| crystal | space group | system | theory | remark | result |
|---|---|---|---|---|---|
| cubic Sc2O3 | Ia-3 | interstitial Zn, with the pure elements as reservoirs | rev-vdW-DF2 with HSE06 band edges | a lower state may be missing; not checked against measurements | formation energy with the Fermi level at midgap 2.56 eV; q minimizing the formation energy E_f(q) at EF = Eg/2 above the VBM 2 e |
| tausonite (SrTiO₃) | - | La replacing Sr (LaSr), with the pure elements as reservoirs | rev-vdW-DF2 with HSE06 band edges | not checked against measurements | formation energy with the Fermi level at midgap -2.28 eV; q minimizing the formation energy E_f(q) at EF = Eg/2 above the VBM 1 e |
| 2H-WSe2 | P63/mmc | Ce on W's site, with the pure elements as reservoirs | HSE06 | a hybrid suits this metal reservoir poorly; not checked against measurements | formation energy with the Fermi level at midgap -0.78 eV; q minimizing the formation energy E_f(q) at EF = Eg/2 above the VBM -2 e; formation energy at the VBM for charge state 0 -0.20 eV; formation energy at the VBM for charge state -1 0.00 eV; formation energy at the VBM for charge state -2 0.73 eV |
| B-Nb2O5 | C2/c | interstitial Ta, with the pure elements as reservoirs | r2SCAN with HSE06 band edges | a lower state may be missing; an unsure finite-size correction; the guest may have taken a host atom's site; not checked against measurements | formation energy with the Fermi level at midgap -8.17 eV; q minimizing the formation energy E_f(q) at EF = Eg/2 above the VBM 5 e |